* monoclinic Br6Li2U (010) (space group C2/m), 11.7 Å film: PBEsol+U (remark: doubtful: it includes the strain energy of another functional's geometry) surface energy σ 0.1 J/m2
* Pb2SnS3 (space group Pmmn), (010) surface, 18.6 Å film: DFT (PBEsol) surface energy σ 0.4 J/m2
* tetragonal Rh2W (001) (space group I4_1/amd), 5.7 Å film: HSE06 hybrid DFT (remark: doubtful: it includes the strain energy of another functional's geometry) surface energy σ 3.7 J/m2
* cubic F3Pb (001) (space group Fm-3m), 18.0 Å film: r2SCAN+rVV10+SOC surface energy σ 0.2 J/m2
* hexagonal Cl2INa (10-10) (space group P6_3/mmc), 7.6 Å film: DFT-LDA (remark: doubtful: it includes the strain energy of another functional's geometry) surface energy σ 0.2 J/m2
* tetragonal Se4Ta (110) (space group P4/mcc), 16.7 Å film: r2SCAN meta-GGA surface energy σ 0.1 J/m2
* tetragonal AlPd8 (001) (space group I4/mmm), 5.8 Å film: DFT (PBEsol) surface energy σ 1.9 J/m2
* trigonal CoIr2Sc3 (10-10) (space group P-3m1), 11.6 Å film: HSE06 hybrid DFT (remark: doubtful: it includes the strain energy of another functional's geometry) surface energy σ 2.2 J/m2
* monoclinic BiCa2F (001) (space group P2_1/c), 6.9 Å film: HISS (remark: doubtful: it includes the strain energy of another functional's geometry) surface energy σ 0.4 J/m2
* Co2PdNi2 (space group I4/mmm), (110) surface, 7.2 Å film: EAM (force field) surface energy σ 1.8 J/m2
* hexagonal AsBiHf4P2 (11-20) (space group P-6m2), 3.7 Å film: r2SCAN meta-GGA surface energy σ 1.1 J/m2
* CdZn2S3 (space group Imm2), (100) surface, 7.7 Å film: DFT (PBEsol) surface energy σ 0.5 J/m2
* orthorhombic Rh2Si (100) (space group Pnma), 10.7 Å film: DFT-LDA (remark: doubtful: it includes the strain energy of another functional's geometry) surface energy σ 2.7 J/m2
* tetragonal Rh2ScSi (100) (space group I4/mmm), 6.2 Å film: HSE06 hybrid DFT (remark: doubtful: it includes the strain energy of another functional's geometry) surface energy σ 1.9 J/m2
* monoclinic Al2InSb3 (010) (space group Cc), 13.3 Å film: r2SCAN meta-GGA surface energy σ 0.6 J/m2
* hexagonal Ag2Ba (11-20) (space group P6/mmm), 14.4 Å film: r2SCAN+SOC (remark: doubtful: it includes the strain energy of another functional's geometry) surface energy σ 0.7 J/m2